Computed values

Calculations on the reaction O-WCl4* + NH3 → O-WCl3(NH2)* + HCl (co-reactant's ligand exchange; following O-H* + WCl5 → O-WCl4* + HCl; the grafted W is bonded to one O and one OH of the surface) on SiO₂(101) surface (α-cristobalite) bearing 4.9 OH/nm² as single silanols (slab model with a 1.63 nm² lateral cell) with HSE06-D3(BJ)//r²SCAN+rVV10 with a ωB97M-V cluster correction (remark: r2SCAN+rVV10 missed its lab check on barriers; a lower path may exist; the saddle may be that of another motion) yield an activation energy from the adsorbed state of 1.57 eV, a saddle-point energy relative to the separated reactants of -0.10 eV, an Ea,rev (from adsorbed products) of 0.30 eV and a maximum uphill energy along the full pathway through desorption, from any state to any later one of 1.74 eV.
With r²SCAN+rVV10, we obtain for the ligand transfer F* + SiBr(CH3)3 → Br* + SiF(CH3)3, which hands Br to a top Zn atom (originally bonded to 4 F and 1 O) on (101̄0) surface of fluorinated wurtzite-type ZnO, 11.9 F atoms/nm² (periodic surface cell, 1.34 nm² in area) (remark: this method missed its lab check on barriers; the barrier may be largely the molecule's release from another site; the surface is metastable, as it has a lower form) an activation energy from the adsorbed state of 0.55 eV, a transition-state energy vs. reactants at infinite separation of -0.18 eV and a reverse activation barrier relative to the adsorbed products of 1.15 eV.
Calculations on the reaction Al(CH3)3(g) → Al(CH3)2* + CH3* (dissociative adsorption; Al(CH3)2 goes to the Sb atom and CH3 to the Ga atom) at two bonded surface atoms (bare Ga and bare Sb) on clean GaSb(110) surface (slab model with a 1.58 nm² lateral cell) with r²SCAN+rVV10 (remark: this method missed its lab check on barriers) yield an activation energy from the adsorbed state of 0.16 eV, a saddle-point energy relative to the separated reactants of -0.68 eV, a reverse barrier height Eb,rev of 0.39 eV and an effective energy barrier (largest climb from any state to any later state on the path) of 0.16 eV.
With ωB97M-V//r²SCAN+rVV10, we obtain for the reaction Cl* + H* → HCl(g) (recombinative desorption) at two top atoms that face each other across a trough (In-Cl and As-H) on otherwise clean InAs(110) (1.57 nm² cell) (remark: r2SCAN+rVV10 missed its lab check on barriers) an Ea of 0.71 eV, an Ea,rev (from adsorbed products) of 0.09 eV and a maximum uphill energy along the full pathway through desorption, from any state to any later one of 1.05 eV.
Calculations on the reaction BH2* → BH* + H* (decomposition of an adsorbed fragment; the group's H moves to a surface C atom that is bonded to its site) at the two atoms of one dimer (C-BH2 and bare C) on otherwise H-saturated diamond(001)-2×1 slab (slab model with a 1.01 nm² lateral cell) with ωB97M-V//r²SCAN+rVV10 (remark: r2SCAN+rVV10 missed its lab check on barriers; the surface rearranged as it relaxed) yield an Ea of 1.10 eV.
With HSE06-D3(BJ)//r²SCAN+rVV10, we obtain for the etch step HCl(g) → Cl (on 1 Ti) + H (on 1 O), with the surface's Ti-F formed (HCl splitting its H-Cl bond, starting over Ti and O) on fluorinated anatase TiO₂(001) with 4.7 terminal F per nm² (periodic surface cell, 1.28 nm² in area) (remark: not checked against measurements) an activation energy from the adsorbed state of 0.19 eV, a transition-state energy vs. reactants at infinite separation of 0.01 eV, a transition-state energy relative to the final state, ETS − EFS of 0.61 eV and an overall activation barrier (maximum energy increase from any state to a subsequent one) of 0.19 eV.
Calculations on the ligand transfer F* + SnCl4 → Cl* + SnFCl3, which hands Cl to a top Zn atom (originally bonded to 5 F) on ZnF₂(110) (periodic surface cell, 1.65 nm² in area) with ωB97M-V//r²SCAN+rVV10 (remark: r2SCAN+rVV10 missed its lab check on barriers; a higher saddle may lie on the way) yield an activation energy from the adsorbed state of 0.17 eV, a transition-state energy vs. reactants at infinite separation of -1.16 eV and a reverse activation barrier relative to the adsorbed products of 0.54 eV.
With r²SCAN+rVV10, we obtain for the reaction SiH2Cl2 → SiH2Cl* + Cl* (dissociative adsorption) on unpassivated Au(111) surface (slab model with a 1.16 nm² lateral cell) (remark: this method missed its lab check on barriers; a lower path may exist) an activation energy from the adsorbed state of 1.11 eV, a saddle-point energy relative to the separated reactants of 0.60 eV, a reverse barrier height Eb,rev of 0.76 eV and an effective energy barrier (largest climb from any state to any later state on the path) of 1.11 eV.
With r²SCAN+rVV10, we obtain for the reaction Hf-O + H2S → Hf-SH + H-O of one molecule with one Hf-O bond in amorphous HfSiO4 (at one 2.02 Å bond picked as typical, with the attacked Hf bonded to 6 O, and the leaving O to 3 Hf at angles of 113° and 147° to the bond) (remark: barely checked against measurements; a learned potential made the glass; other bonds change too; probably about 0.2 eV too low, to judge by coupled cluster on molecules; the search is unsure in glasses with a metal; includes the molecule's move from another atom, where it may react more easily; the attacked bond doesn't fully break) a ΔE‡ relative to the molecule's lowest minimum beside the bond of 0.90 eV.
With ωB97M-V//r²SCAN+rVV10, we obtain for the etch step (*N)2(*NH)SiF + HF(g) + NH3(g) → (*N)(*NH)SiF2 + *NH + NH3(g) (HF breaking the Si-N back bond (to *N), with NH3 as the proton's relay) on β-Si₃N₄(0001) with a NH₂ coverage of 6.0 nm⁻² and a NH coverage of 6.0 nm⁻² (periodic surface cell, 1.50 nm² in area) (remark: r2SCAN+rVV10 missed its lab check on barriers; a higher saddle may lie on the way; the saddle covers only a later part of the step) an activation energy from the adsorbed state of 1.17 eV and a transition-state energy vs. reactants at infinite separation of 0.11 eV.
With rev-vdW-DF2//r²SCAN+rVV10, we obtain for the etch step CH3F(g) → CH3 (on 1 Zr) + F (on 1 Zr) (CH3F breaking its C-F bond) on bare ZrN(100) (1.36 nm² cell) (remark: not checked against measurements) an activation energy from the adsorbed state of 0.39 eV, a transition-state energy vs. reactants at infinite separation of -0.06 eV and a transition-state energy relative to the final state, ETS − EFS of 2.95 eV.
With HSE06-D3(BJ)//r²SCAN+rVV10, we obtain for the etch step (*GeH)(*Si)2Si(OH) + HF(g) → (*Si)2SiF(OH) + *GeH2 (HF breaking the Si-Ge dimer bond) on Si₀.₅Ge₀.₅(100) terminated by Si(OH)–Ge(H) dimers, on alternate sides of the row (r(Si–O) 1.66 Å, r(Si–Si) 2.35 and 2.37 Å, r(Si–Ge) 2.47 Å in the initial state, 1.22 nm² cell) (remark: r2SCAN+rVV10 missed its lab check on barriers; one random arrangement of the alloy) an activation energy from the adsorbed state of 1.71 eV, a transition-state energy vs. reactants at infinite separation of 1.08 eV and a transition-state energy relative to the final state, ETS − EFS of 2.44 eV.